Compound	Case	Functional	Remark	min. d(C–Ti), adsorbate C to surface Ti [Å]	Largest adsorption-induced change in C-O bond length [Å]
CO adsorbed on fluorinated anatase TiO2(001) with 4.7 terminal F per nm²	adsorbed without dissociation, 0.78/nm²	r2SCAN+rVV10	the real surface's reconstruction is left out	2.42	-0.007